At the MACE-MPA-0 (machine-learned potential) level, Ge2 Hf1 O8 Ti1 (Pm) (uniaxially strained by +2.4% along [010]) (remark: doubtful) shows a strain energy of 3.798 meV/atom and a σ (uniaxial, tension positive) of 2.910 GPa.